Simulation summary

Calculations on the removal of one surface atom as SiF(g) on H-terminated Si(111) (one H per top Si atom) with 5.2 H per nm² replaced by F (1.15 nm² cell) with rev-vdW-DF2//r2SCAN+rVV10 (remark: not checked against measurements; an upper bound) yield an energy required for removal at the least strongly held site found, any ligands being taken from the surface of 5.55 eV.